Computed values

According to PBE0-D3(BJ), gaseous Hf(iBu)Cl3 has a coordination bond length Hf-C, central atom to ligand of 2.150 angstrom, a min. d(Hf-Cl) (central atom–ligand) of 2.313 angstrom, a largest Hf-Cl separation between central Hf and a ligand Cl of 2.327 angstrom, a q(Hf) of the central atom, IAO of 1.26 e and a q_Bader(Hf), central atom of 2.36 e. According to ωB97X-D3(BJ), the transition state of the gas-phase reaction Hf(N(CH3)2)3Cp + C6H5OH → Hf(OC6H5)(N(CH3)2)3 + CpH (singlet path; second reactant: a molecular model of a phenolic hydroxyl; surface modeled: an oxidised carbon mask, or a resist) has a r(Hf–C) for the bond being broken of 2.64 angstrom, a Mayer bond index of the breaking Hf···C bond of 0.77, a r(H–O) for the bond being broken of 1.33 angstrom, a Mayer bond index of the breaking H···O bond of 0.29, a length of the developing hafnium–oxygen bond of 2.18 angstrom and a Mayer bond order (MBO) of the Hf–O bond being formed of 0.48. According to ωB97X-D3(BJ), gaseous Hf(iPr)(OMe)3 (name: isopropyltrimethoxohafnium) has a Hf–C distance (center to ligand) of 2.232 angstrom, a Hf–O distance (center to ligand) of 1.930 angstrom, a smallest angle between Hf–C and Hf–O bonds at the same Hf atom of 104 degrees, a largest ∠C–Hf–O of 105 degrees and an angle subtended at Hf by two O atoms of 114 degrees. At the ωB97X-D3(BJ) level, the gas-phase reaction Hf(CH3)2Cp2 + cyclo[OSiH2OSiH2] → Hf(OSiH2OSiH2CH3)(CH3)Cp2 (second reactant: a molecular model of a siloxane ring of two Si; surface modeled: silica) shows a Hf···C distance for the cleaved bond in the product of 4.89 angstrom, a Hf–C Mayer bond order in the product (broken bond) of 0.00, a length of the newly formed Hf–O bond in the product of 1.99 angstrom, a MBO of the newly formed Hf–O bond in the product of 0.90, a length of the newly formed Si–C bond in the product of 1.86 angstrom and a MBO of the newly formed Si–C bond in the product of 1.12. At the ωB97X-D3(BJ) level, the product complex of the gas-phase reaction Hf(MeCp)2(CH3)2 + HOSiH2OSiH2OH → Hf(OSiH2OSiH2OH)(MeCp)(CH3)2 + MeCpH (singlet; second reactant: a molecular model of a pair of neighbouring silanols; surface modeled: silica; MeCpH: 1-methylcyclopentadiene) shows a d(Hf–C) for the bond broken by the reaction of 4.07 angstrom, a MBO of the Hf–C bond that breaks in the reaction of 0.03, a d(H–O) for the bond broken by the reaction of 3.00 angstrom, a MBO of the H–O bond that breaks in the reaction of 0.00, a separation of the hafnium and oxygen atoms between which the reaction forms a bond of 2.01 angstrom and a Hf-O Mayer bond order (bond formed by the reaction) of 0.85. According to ωB97X-D3(BJ), gaseous HfMeF (name: fluoro(methyl)hafnium) has a Hf-C internuclear distance of 2.165 angstrom, a Hf-F internuclear distance of 1.894 angstrom and a C–Hf–F angle of 122 degrees. At the ωB97X-D3(BJ) level, the transition state of the gas-phase reaction Hf(N(CH3)2)3Cp + HOSiH2OSiH2OH → Hf(OSiH2OSiH2OH)(N(CH3)2)3 + CpH (singlet path; second reactant: a molecular model of a pair of neighbouring silanols; surface modeled: silica) (remark: another of the model's groups binds in the highest saddle, which may lie too low) shows a r(Hf–C) for the bond being broken of 2.72 angstrom, a Mayer bond index of the breaking Hf···C bond of 0.62, a r(H–O) for the bond being broken of 1.22 angstrom, a Mayer bond index of the breaking H···O bond of 0.38, a length of the developing hafnium–oxygen bond of 2.16 angstrom and a Mayer bond order (MBO) of the Hf–O bond being formed of 0.53. At the ωB97X-D3(BJ) level, HfCl4 + Zn(C2H5)2 → Hf(C2H5)Cl3 + Zn(C2H5)Cl (gas-phase ligand exchange) shows a d(Hf–C) of the new bond in the first product of 2.17 angstrom, a BO_Mayer(Hf–C) of the new bond in product 1 of 1.07, a Hirshfeld partial charge on the Hf atom of the first product of 0.67 e, a distance between the newly bonded Zn and Cl atoms in the second product of 2.11 angstrom, a Mayer bond order between the newly bonded Zn and Cl atoms in the second product of 1.02 and a charge on the zinc centre in the second product by Hirshfeld partitioning of 0.50 e.